r²SCAN+rVV10 shifted to the HSE06 gap predicts that triclinic C13H13N3O3 [P-1] has a long-wavelength refractive index of 1.99, a high-frequency dielectric constant of 3.96, an index of refraction at 589 nm of 2.44, a double refraction at long wavelengths of 0.840, a birefringence (λ = 589 nm) of 1.716 and an optical absorption edge at 1 μm⁻¹ (direct transitions only) of 2.02 eV. r²SCAN predicts that tetragonal Y2Cu3AuGa4 [P-4m2] has a ΔEf of -0.54 eV/atom. r²SCAN gives Pt2RhS4 [Imma] an imaginary part of the interband dielectric function at 0.5 eV of 17, an imaginary part of the interband dielectric function at 0.75 eV of 4.5, an imaginary part of the interband dielectric function at 1 eV of 10, an imaginary part of the interband dielectric function at 1.25 eV of 16, an imaginary part of the interband dielectric function at 1.5 eV of 22 and an imaginary part of the interband dielectric function at 2 eV of 19. r²SCAN predicts that triclinic MgAu8Ga2 [P-1] has an average volume per atom of 17.6 Å3/atom. r²SCAN+rVV10 shifted to the HSE06 gap predicts that rhombohedral Na2LiHoCl6 [R3] (remark: 4f levels left out) has an optical absorption edge at 1 μm⁻¹ (direct transitions only) of 6.96 eV, a computed absorption onset energy minus bandgap of 0.15 eV, an optical absorption edge at 10 μm⁻¹ (direct transitions only) of 7.02 eV, a direct optical absorption coefficient α at λ = 589 nm of 0.00 per μm and an ideal solar cell efficiency for a 0.5 μm thick absorber with direct absorption only of 0.0 %. HSE predicts that qtz-C8H4F6N4Zn has a computed electronic band gap of 5.70 eV. r²SCAN predicts that orthorhombic MgV5Ru6 [Immm] has an average net Bader charge per Mg atom of 1.58 e, an average net Bader charge per V atom of 1.12 e and an average net Bader charge per Ru atom of -1.20 e. r²SCAN+U+rVV10 predicts that trigonal TlAgMn2Br8 [P-3] has a minimum manganese–bromine bond distance d_min of 2.44 Å, a minimum silver–bromine bond distance d_min of 2.67 Å and a minimum thallium–bromine bond distance d_min of 3.67 Å. r²SCAN+U predicts that Sr2V2OF10 [Cmce] has a magnetic moment at the O site of -0.08 μ_B. r²SCAN gives tetragonal La2ScIr4Sb3 [P-4m2] a density of electronic states at εF of 0.53 per eV per atom. r²SCAN gives tetragonal La2RhTl8 [P4/mmm] an imaginary part of the interband dielectric function at 0.5 eV of 102, an imaginary part of the interband dielectric function at 0.75 eV of 71, an imaginary part of the interband dielectric function at 1 eV of 56, an imaginary part of the interband dielectric function at 1.25 eV of 44, an imaginary part of the interband dielectric function at 1.5 eV of 29 and an imaginary part of the interband dielectric function at 2 eV of 17. r²SCAN+rVV10 predicts that trigonal BaN2Br2 [P-3m1] has a ΔEf of -1.49 eV/atom. r²SCAN predicts that cubic Hf4Rh12P [Im-3m] has a partial DOS of Hf 5d states at EF per eV and Hf atom of 0.30, a partial DOS of Rh 4d states at EF per eV and Rh atom of 0.84 and a partial DOS of P 3p states at EF per eV and P atom of 0.072. r²SCAN with spin–orbit coupling predicts that orthorhombic Rb5SbO4F2 [Amm2] has a hole-band spin splitting of 0.00 meV and a magnitude of the conduction-band spin splitting of 0.00 meV. r²SCAN gives monoclinic Mg4Ag4Ga3 [C2/m] a partial DOS of Ag 4d states at EF per eV and Ag atom of 0.037, a partial DOS of Ga 4s states at EF per eV and Ga atom of 0.065 and a partial DOS of Ga 4p states at EF per eV and Ga atom of 0.45. r²SCAN+rVV10 gives monoclinic Sr3PdBi3 [C2/m] a ΔEf of -0.88 eV/atom. r²SCAN predicts that rhombohedral PdCrTe3 [R-3] has an incompressibility of 64 GPa. r²SCAN gives La3MgNi8 [R3m] a volume-specific absorption cross-section σ_abs/V of a small sphere in H₂O (400–700 nm) of 13 μm²/μm³ and a volume-specific absorption cross-section σ_abs/V of a small sphere in H₂O (700–1350 nm) of 4.3 μm²/μm³. r²SCAN gives Nb2FeSi2 [Immm] (remark: metallic, and in good metals electrons carry most of the heat) a ratio of bulk to shear moduli (K/G) of 1.78, a compressional wave velocity of 7.12 km/s, a S-wave velocity VS of 4.04 km/s, an average sound velocity of 4.49 km/s, a Debye temperature θD of 550 K and a minimum phonon thermal conductivity of 1.4 W/mK. r²SCAN gives Sr2NiP2 [C2/m] a partial DOS of Sr 4d states at EF per eV and Sr atom of 0.19, a partial DOS of Ni 3d states at EF per eV and Ni atom of 0.87 and a partial DOS of P 3p states at EF per eV and P atom of 0.34. r²SCAN predicts that monoclinic CaLa3C [P2_1/c] has a ħω_p of 1.23 eV, a vF,rms of 1.79 ×10⁵ m/s, a resistivity–mean free path product (ρλ) of 63.6 ×10⁻¹⁶ Ω m², a plasma frequency along the direction where it is lowest of 1.12 eV, a largest intraband plasma frequency of 1.42 eV and a ρλ along the most favorable axis of 50.1 ×10⁻¹⁶ Ω m². r²SCAN+rVV10 gives triclinic C9H10N4O4 [P-1] a computed electronic band gap of 1.92 eV. r²SCAN predicts that the 119Sn Mössbauer spectrum of Ca4IrSn [C2/c] has a Sn Mössbauer isomer shift with respect to CaSnO3 or SnO2 of 1.92 mm/s, a QS(Sn) of -1.19 mm/s, a Vzz(Sn) of 14.4 ×10²¹ V/m² and an EFG asymmetry parameter η at the Sn site of 0.03. r²SCAN+rVV10 predicts that trigonal Cs3Mg2PuCl9 [P-3m1] has an energy above the hull (EAH) of 21 meV/atom, a cohesive energy Ec of 3.76 eV/atom, a density ρ of 3.95 g/cm3 and a ΔEf with SOC of -2.302 eV/atom. r²SCAN predicts that orthorhombic Sr2Pt3Ge5 [Ibam] has a computed electronic band gap of 0.00 eV. r²SCAN gives monoclinic Y5Co4 [C2/m] a density of electronic states at εF of 0.55 per eV per atom. r²SCAN predicts that tetragonal Ti3VRh2 [P4/mmm] has a maximum spin moment within an atomic sphere of 1.30 μ_B. r²SCAN predicts that tetragonal Sr2MgAg3As4 [P-4m2] has an unscreened Drude ħω_p of 4.12 eV, a smallest principal value of unscreened ħω_p of 0.37 eV, a lowest plasmon energy of 12.80 eV, an absorptance averaged over the solar spectrum in the opaque limit of 55 %, a visible transmittance T_vis at a film thickness of 10 nm of 41 % and a hyperbolic spectral bandwidth Δ(ħω) of 1.12 eV. r²SCAN+rVV10 gives Ca2RuGa [R3m] a CIELAB lightness L* of 81, an a* value of -2, a yellowness (b*) of 0.00 and a metric chroma C*ab of 2. r²SCAN predicts that monoclinic Ca3Au2Sn2 [C2/m] has a single-crystal elastic constant C46 of 1.8 GPa. r²SCAN gives orthorhombic Hf3NbRu4 [Pmmm] an imaginary part of the interband dielectric function at 0.5 eV of 54, an imaginary part of the interband dielectric function at 0.75 eV of 45, an imaginary part of the interband dielectric function at 1 eV of 33, an imaginary part of the interband dielectric function at 1.25 eV of 25, an imaginary part of the interband dielectric function at 1.5 eV of 21 and an imaginary part of the interband dielectric function at 2 eV of 25. r²SCAN gives Ba3Pd2Ag4 [C2/m] a ΔEf of -0.38 eV/atom.